First-principles data

According to r2SCAN, the neutral V_{Mg} defect in Mg2Pt5Sb [Pbam] (32-atom cell) has a DOS near EF (about ±0.4 eV) of 0.304 states/eV per atom.
At the PBEsol level, In5GeSe2S2 [C2/m] shows a DOS near EF (about ±0.4 eV) of 0.266 states/eV per atom.
At the r2SCAN+SOC level, the neutral v_{V} defect (site 3 of 3) in V5Ga2C3 [R-3m] (40-atom cell) shows a DOS near EF (about ±0.4 eV) of 0.466 states/eV per atom.
At the BLYP level, Ni4Cu [C2/m] shows a DOS near EF (about ±0.4 eV) of 1.400 states/eV per atom, a spin polarization around the Fermi energy of -52.86 % and a max. atomic spin moment ms of 0.559 Bohr magnetons.
At the HSE06 level, ScRhGe [Pnma] shows a DOS near EF (about ±0.4 eV) of 0.273 states/eV per atom.
According to r2SCAN+SOC, Ti5GeSi2 [Fmmm] has a DOS near EF (about ±0.4 eV) of 0.971 states/eV per atom.
According to vdW-DF3-opt2, the W_{Ti} defect (site 3 of 3) in MgTi5N6 [C2/m] (1 in 15) has a DOS near EF (about ±0.4 eV) of 0.316 states/eV per atom.
According to HSEsol, Cl substituting for Se (site 1 of 4) in TaSe2 [P-6m2] (1 in 24) has a DOS near EF (about ±0.4 eV) of 0.537 states/eV per atom.
At the PBEsol level, the neutral Si_{Ni} defect (site 1 of 3) in Ca2Ni4AlSi3 [P-4m2] (30-atom cell) shows a DOS near EF (about ±0.4 eV) of 0.542 states/eV per atom.
At the LDA level, the neutral O_{i} defect in TiCu2Ge [P4/mmm] (32-atom cell) shows a DOS near EF (about ±0.4 eV) of 0.468 states/eV per atom.
At the r2SCAN+rVV10 level, vanadium substituting for Mn in MnPtNi2N [P4/mmm] (1 in 8) shows a DOS near EF (about ±0.4 eV) of 0.743 states/eV per atom, a spin polarization around the Fermi energy of -22.26 %, a net spin magnetic moment per cell of 1.357 Bohr magnetons and a max. atomic spin moment ms of 3.269 Bohr magnetons.
At the r2SCAN+D3(BJ)+SOC level, L12 ScIr3 shows a DOS near EF (about ±0.4 eV) of 0.871 states/eV per atom.